## the gas-phase abstraction Cu(Me-amd) + H → Cu(CH3NC(CH2)NCH3) + H2, Me-amd: N,N'-dimethylacetamidinate
transition-state theory with Eckart tunneling on PBE0-D3(BJ)//ωB97X-D3(BJ) results
remark: not checked against measurements
log10 k at 100 °C (high-pressure limit, k in cm³ molecule⁻¹ s⁻¹): -13.4
log10 k at 200 °C (high-pressure limit, k in cm³ molecule⁻¹ s⁻¹): -12.9
log10 k at 300 °C (high-pressure limit, k in cm³ molecule⁻¹ s⁻¹): -12.6
log10 k at 400 °C (high-pressure limit, k in cm³ molecule⁻¹ s⁻¹): -12.3

## Rh (rhodium) (space group Fm-3m, No. 225), interstitial H paired with Ti substituting for Rh, separated by 2.07 Å, 4 host atoms adjacent to both, 5 Rh around H, 108-site supercell
RPBE on rescaled r²SCAN geometries results
remark: not checked against measurements
binding energy of the complex (positive if association is favoured): 0.024 eV

## surface-hydroxylated (0001) α-Al2O3 (areal density of bridging OH = 15.3 nm⁻²), F atom (bonded to Nb; accepting an H bond from O; one of 5 alike) of intact adsorbed NbF5, adsorption density 0.73 nm⁻²
r²SCAN ΔSCF on r²SCAN+rVV10 geometries results
remark: not checked against measurements; a bond of the surface opens; less sure, as electrons probably drifted into a level that the hole pulls down
EB(F 1s) minus mean EB of the 5 F bonded to Nb in gaseous NbF5: -2.87 eV
final-state (screening) contribution to the F 1s binding-energy shift relative to F bonded to Nb in gaseous NbF5, averaged over 5 such atoms: -1.11 eV

## monoclinic hafnium oxide (space group P2_1/c, No. 14), tin at the hafnium position complexed with interstitial oxygen (Sn_Hf–O_i), charge +1, spin 1/2, about C1 symmetry, nucleus: O with 3 Hf at 2.03 to 2.11 Å, 4.65 Å from the atom with the most spin
PBEsol on HSE06 geometries results
¹⁷O Fermi contact term: -3.10 MHz
anisotropic ¹⁷O hyperfine coupling constant b (A∥ = a + 2b): -4.09 MHz
electric quadrupole interaction constant eQV_zz/h of O-17: -0.56 MHz
local spin population from Voronoi analysis: 0.025 electrons

## gaseous TiCl3(OiPr), name: trichloro(isopropoxo)titanium
G0W0@ωB97X-D3(BJ)//ωB97X-D3(BJ) results
remark: not checked against measurements
ionization energy of occupied level 19, counted from the highest, degenerate levels grouped: 25.2 eV
ionization energy of occupied level 20, counted from the highest, degenerate levels grouped: 31.2 eV

## clean m-ZrO2(-111), N atom (bonded to 2 C and Zr; one of 2 alike) of intact adsorbed Zr(NEtMe)4, adsorption density 0.75 nm⁻²
PBEsol ΔSCF on r²SCAN+rVV10 geometries results
remark: its lab check passed, but had no case like this
N 1s core-level binding energy (CLBE, from the surface's pre-adsorption vacuum level, aligned to one measured peak): 402.38 eV

## non-crystalline In-Zn oxide of metal composition In:Zn = 1:2, O atom (bonded to 1 In and 3 Zn at 1.92 to 2.10 Å), quenched structure 5, no defects
r²SCAN results
remark: such values missed their lab check; a learned potential made the glass
¹⁷O quadrupole coupling constant (C_Q): -2.66 MHz
electric-field-gradient (EFG) asymmetry η: 0.40

## zinc-blende ZnSe (space group F-43m), In on Zn's site next to Li on Zn's site, charge 0, atom: In with 4 Se at 2.55 to 2.60 Å, part of the defect
r²SCAN ΔSCF results
remark: such values missed their lab check, which had only other elements
In 3d core-level shift with respect to In_Zn in the +1 charge state: -0.37 eV
initial-state contribution to the In 3d core-level shift relative to substitutional In on the Zn site in charge state +1: -0.38 eV
core-hole screening contribution to the In 3d binding-energy shift with respect to substitutional In_Zn with charge +1: 0.01 eV

## non-crystalline Ga-Zn oxide of metal composition Ga:Zn = 1:1, Ga atom (neighbours O at 1.85, 1.88, 1.92 and 2.19 Å; H at 1.61 Å; nearest metal Ga at 2.86 Å; 1.61 Å from the defect) at an O vacancy holding two H (charge 0; as two H on metals; the missing O was bonded to 2 Ga and 1 Zn; nearest metals Ga at 1.8 Å, Ga at 1.9 Å, Zn at 2.4 Å, Zn at 2.6 Å and Ga at 3.4 Å)
r²SCAN ΔSCF results
remark: not checked against measurements; a learned potential made the glass; includes a lasting rearrangement of the glass
ΔBE(Ga 2p) relative to the Ga mean in the defect-free film: 0.04 eV

## non-crystalline Ga-Zn oxide of metal composition Ga:Zn = 1:5, Ga atom (with a share of the trapped electrons; neighbours O at 1.88, 1.90 and 1.91 Å; nearest metal Ga at 2.55 Å; 1.47 Å from the defect) at an O vacancy (charge 0; the missing O was bonded to 2 Ga and 1 Zn; nearest metals Ga at 1.5 Å, Ga at 1.5 Å, Zn at 2.1 Å, Zn at 3.0 Å and Zn at 3.4 Å)
r²SCAN ΔSCF results
remark: not checked against measurements; a learned potential made the glass
ΔBE(Ga 2p) relative to the Ga mean in the defect-free film: 0.02 eV

## gas-phase ligand-exchange reaction Ti(CH3)Cl3 + Zn(C2H5)2 → Ti(C2H5)Cl3 + Zn(C2H5)(CH3)
PBE0-D3(BJ)//ωB97X-D3(BJ) results
remark: not checked against measurements
H(products) − H(reactants) at 298 K: -17.3 kJ mol⁻¹

## amorphous phase of In-Ga-Zn-O with 2:1:2 cation stoichiometry, O atom (bonded to 2 In, 1 Ga and 1 Zn; 3.91 Å from the defect) at interstitial H (charge -1; as H on metal; nearest metals Zn at 1.7 Å, Zn at 1.7 Å, In at 3.2 Å, In at 3.2 Å and Zn at 3.5 Å)
LAK on r²SCAN geometries results
remark: such values missed their lab check; a learned potential made the glass; usually not the lowest form at this charge
¹⁷O quadrupole coupling constant (C_Q): -3.48 MHz